Simulation summary

* trigonal Zn3HgSTe3 (P3m1): Stillinger-Weber (force field) lowest zone-center optical phonon frequency (negative if imaginary) 35.84 cm⁻¹
* AlGaCuS4, sheet: DFT-PBE ΔEf -0.59 eV atom⁻¹
* orthorhombic Pd3Nb2S8 (Pbam), (001)-plane biaxial strain: -1.5%: r²SCANh calculated minimum direct band gap 1.475 eV
* PbTe, sheet, on the lattice of SnTe: DFT (LDA) EA 3.45 eV